Computed values

(0001) cleavage through a layer of substitutional Al on Ru sites in hexagonal Ru in P6_3/mmc, hexagonal (15.79 Al atoms/nm² (1 per primitive in-plane cell), charge-neutral supercell, cleavage plane between atomic layers 2.13 Å apart, Al in the crystal prior to cleavage) was studied in r2SCAN, where its Al Bader charge equals 1.85 e, its nearest Al–Ru separation equals 2.612 Å and its elongation along the sheet normal equals -0.16 Å.
Within ωB97X-D3(BJ), the activated complex through which MoOF4 and Al(C2H5)3 exchange ligands in the gas phase to form MoO(C2H5)F3 and Al(C2H5)2F (singlet pathway, elementary step 2 of 2) is found to have an Al–F distance (bond formed in the reaction) of 1.71 Å and a Mayer bond order of the Al–F bond formed in the reaction of 0.80.
a single Zn adatom at an A step (with a square microfacet) of Re(0001) was studied in transition-state theory on r2SCAN+rVV10 (remark: this method missed its lab check on barriers; the prefactor is assumed, and may be tenfold off), where its exchange-mediated step-descent rate per path, 25 °C equals 0.43 s⁻¹, its exchange-mediated step-descent rate per path, 100 °C equals 150 s⁻¹, its exchange-mediated step-descent rate per path, 250 °C equals 120000 s⁻¹ and its exchange-mediated step-descent rate per path, 400 °C equals 4.9e+06 s⁻¹.
the first saddle point along the reaction coordinate for Si–O cleavage by OH⁻ in water (SiO2 modeled as a Si(OSiH3)F2-OSiH3 cluster) (1 further explicit water, etchant at 1 mol/L, associative path; at this point: Si-O forms and H transfer) was studied in ωB97M-V/SMD//B3LYP-D4, where its Si–O(leaving group) Wiberg bond index equals 0.77, its IAO atomic charge at the Si centre equals 2.05 e, its IAO charge q(O) of the leaving atom equals -1.01 e and its Wiberg bond index of the forming Si–O bond equals 0.09.
Within RPBE//r2SCAN+rVV10, the reaction C2H4(g) → C2H4* (addition to dangling bonds; one C atom bonds to each site) at the two atoms of one dimer (bare Ge and bare Ge) on Ge(001)-(2×1):Cl surface, apart from the reacting sites (lateral cell area of 2.56 nm²) (remark: r2SCAN+rVV10 missed its lab check on barriers) is found to have an Ea from the adsorbed state of 0.23 eV, an ETS relative to separated reactants of -0.09 eV and a reverse barrier of 0.71 eV.
A Si_i center in zinc blende SiC (M_tot = 1 μ_B at q = +1, M_tot = 0 μ_B at q = 0) was studied in DD-r2SCAN (remark: one charge is never the lowest (negative U); such values missed their lab check), where its Franck–Condon relaxation energy in charge state +1 after a vertical transition from charge state 0 equals 0.33 eV, its Huang–Rhys factor S for relaxation in charge state +1 from the geometry of charge state 0 equals 4.5, its accepting-mode phonon energy ħΩ for charge state +1, along the +1/0 configuration coordinate equals 65 meV, its Franck–Condon relaxation energy in charge state 0 after a vertical transition from charge state +1 equals 0.30 eV, its Huang–Rhys factor S for relaxation in charge state 0 from the geometry of charge state +1 equals 4.2 and its accepting-mode phonon energy ħΩ for charge state 0, along the +1/0 configuration coordinate equals 63 meV.
A Cl_i center in c-Si (charge 0, spin 1/2, about C2 symmetry, nucleus: Si with 1 Cl at 2.17 Å and 3 Si at 2.31 to 2.37 Å, with the most spin, mean of 2 alike) was studied in r2SCAN on HSE06 geometries (remark: the cell is far too small for this state; sensitive to the k-mesh; the isotropic part lacks core polarization), where its ²⁹Si isotropic hf coupling (Axx + Ayy + Azz)/3 equals -79.3 MHz and its ²⁹Si dipolar hyperfine coupling T (A∥ = a_iso + 2T) equals -7.55 MHz.
Within r2SCAN + one-dimensional multiphonon theory with HSE06 coupling, a v_O center in rhombohedral perovskite LaAlO3 (M_tot = 1 μ_B at q = +1, M_tot = 0 μ_B at q = 0) (remark: such values missed their lab check badly, and real capture can be far faster) is found to have an electron capture cross section by direct multiphonon emission at 300 K for the defect in charge state +1 of 6.7e-14 cm².